BaGa2Ge2O8 in P2_1/c, hydrogen interstitial, in the growth environment that most promotes this defect | r2SCAN with HSE06 band edges | formation energy at the VBM for charge state +1: -2.42 eV | formation energy at the VBM for charge state -1: 6.14 eV
Pb5Zr4TiO15 in Cm, zirconium antisite on the titanium site, in the growth environment that most promotes this defect | r2SCAN with HSE06 band edges (remark: further charges may be stable) | formation energy at the VBM for charge state 0: 0.01 eV
Ca2MgAs2 in Cmc2_1, lanthanum on the calcium site, Wyckoff site 4a, (x, y, z) = (0, 0.2, 0.34), atomic chemical potentials minimizing the defect formation energy | r2SCAN+rVV10 with HSE06 band edges | formation energy at the VBM for charge state +1: -0.84 eV | formation energy at the VBM for charge state 0: 1.03 eV
stannite Ag2CdGeSe4 in I-42m, vacancy on the selenium sublattice, in the growth environment that most promotes this defect | r2SCAN+rVV10 with HSE06 band edges | formation energy at the VBM for charge state +2: 1.20 eV | formation energy at the VBM for charge state +1: 1.67 eV | formation energy at the VBM for charge state 0: 1.62 eV | formation energy at the VBM for charge state -1: 2.36 eV | formation energy at the VBM for charge state -2: 3.51 eV
MgNH in P6/m, vacancy on the nitrogen sublattice, 6j site, fractional coordinates 0.14, 0.63, 0, in equilibrium with the competing phases the host would decompose into | r2SCAN with HSE06 band edges (remark: further charges may be stable) | formation energy at the VBM for charge state +1: -1.62 eV | formation energy at the VBM for charge state 0: 1.77 eV
RbNbO3 in P4mm, barium on the rubidium site, in the growth environment that most promotes this defect | r2SCAN with HSE06 band edges | formation energy at the VBM for charge state +1: -2.62 eV | formation energy at the VBM for charge state 0: 0.43 eV
Ag2Ta4O11 in R-3c, vacancy on the oxygen sublattice, at (0.03, 0.28, 0.53), Wyckoff 36f, μi from equilibrium with the crystal's decomposition phases | r2SCAN with HSE06 band edges (remark: further charges may be stable) | formation energy at the VBM for charge state +2: -1.60 eV | formation energy at the VBM for charge state +1: 1.35 eV | formation energy at the VBM for charge state 0: 3.92 eV
m-LaNbO4, nitrogen on the oxygen site, Wyckoff site 8f, x = 0.24, y = 0.47, z = 0.18, optimal growth conditions for forming this defect | r2SCAN with HSE06 band edges | formation energy at the VBM for charge state +3: -2.57 eV | formation energy at the VBM for charge state +2: -1.48 eV | formation energy at the VBM for charge state 0: 2.52 eV | formation energy at the VBM for charge state -1: 4.48 eV
Li2CaGeO4 in I-42m, hydrogen interstitial, in the growth environment that most promotes this defect | r2SCAN with HSE06 band edges | formation energy at the VBM for charge state +1: -1.53 eV | formation energy at the VBM for charge state -1: 7.11 eV
SrCaMgSbAs in Cmc2_1, lithium on the magnesium site, in the growth environment that most promotes this defect | r2SCAN+rVV10 with HSE06 band edges | formation energy at the VBM for charge state 0: 1.15 eV | formation energy at the VBM for charge state -1: 1.20 eV
CuGa3As2Se2 in P-4m2, vacancy on the gallium sublattice, defect at 1d (0, 0, 0.5), synthesis conditions under which it forms most readily | r2SCAN with HSE06 band edges | formation energy at the VBM for charge state -3: 3.65 eV
defect chalcopyrite ZnGa2Se4 in I-4, interstitial Se, in the growth that favours it most | r2SCAN with HSE06 band edges (remark: further charges may be stable) | formation energy at the VBM for charge state -2: 7.46 eV
CaLaAgTe3 in P21/m, Li on Ca's site, in the growth that favours it most | r2SCAN+rVV10 with HSE06 band edges (remark: further charges may be stable) | formation energy at the VBM for charge state -1: 0.90 eV
Sr2BiScO6 in P2_1/c, strontium antisite on the scandium site, in the growth environment that most promotes this defect | r2SCAN with HSE06 band edges (remark: further charges may be stable) | formation energy at the VBM for charge state +1: 2.13 eV | formation energy at the VBM for charge state 0: 2.42 eV | formation energy at the VBM for charge state -1: 3.45 eV
CdGa4As4Se in R3m, As on Se's site, in the growth that favours it most | r2SCAN with HSE06 band edges | formation energy at the VBM for charge state 0: 0.90 eV | formation energy at the VBM for charge state -1: 0.94 eV
Cd4Te2SeS in I-42m, vacancy on the sulfur sublattice, in the growth environment that most promotes this defect | r2SCAN+rVV10 with HSE06 band edges (remark: further charges may be stable) | formation energy at the VBM for charge state +2: -0.32 eV | formation energy at the VBM for charge state +1: 0.93 eV | formation energy at the VBM for charge state 0: 1.30 eV
ε-Bi2O3, lithium interstitial, in the growth environment that most promotes this defect | r2SCAN with HSE06 band edges | formation energy at the VBM for charge state +1: -1.44 eV | formation energy at the VBM for charge state 0: 1.82 eV
Ga2GeTe in I-42d, nitrogen on the tellurium site, in the growth environment that most promotes this defect | r2SCAN+rVV10 with HSE06 band edges | formation energy at the VBM for charge state 0: 2.58 eV | formation energy at the VBM for charge state -1: 2.60 eV
HfS2 in R-3m, aluminum on the hafnium site, in the growth environment that most promotes this defect | r2SCAN+rVV10 with HSE06 band edges (remark: further charges may be stable) | formation energy at the VBM for charge state +1: 1.62 eV | formation energy at the VBM for charge state 0: 1.58 eV | formation energy at the VBM for charge state -1: 1.83 eV
Ta2Ni3S8 in Pbam, hydrogen interstitial, in the growth environment that most promotes this defect | r2SCAN with HSE06 band edges (remark: further charges may be stable) | formation energy at the VBM for charge state +1: 0.27 eV
quartz-type GaAsO4, vacancy on the oxygen sublattice, Wyckoff position 6c at (0.1, 0.7, 0.79), growth conditions giving the defect its lowest formation energy | r2SCAN with HSE06 band edges (remark: further charges may be stable) | formation energy at the VBM for charge state +2: -3.80 eV | formation energy at the VBM for charge state +1: -1.10 eV | formation energy at the VBM for charge state 0: 1.31 eV
Cd3ZnTe4 in I-42m, cadmium antisite on the zinc site, in the growth environment that most promotes this defect | r2SCAN+rVV10 with HSE06 band edges | formation energy at the VBM for charge state 0: 0.03 eV
CdAl4As4Se in R3m, magnesium on the aluminum site, Wyckoff site 3a, (x, y, z) = (0, 0, 0.59), atomic chemical potentials minimizing the defect formation energy | r2SCAN with HSE06 band edges (remark: further charges may be stable) | formation energy at the VBM for charge state 0: 1.32 eV | formation energy at the VBM for charge state -1: 1.55 eV
BaAl4O7 in Pnma, aluminum self-interstitial, in the growth environment that most promotes this defect | r2SCAN with HSE06 band edges (remark: further charges may be stable) | formation energy at the VBM for charge state +3: -9.91 eV | formation energy at the VBM for charge state +2: -6.18 eV | formation energy at the VBM for charge state +1: -1.79 eV | formation energy at the VBM for charge state 0: 4.21 eV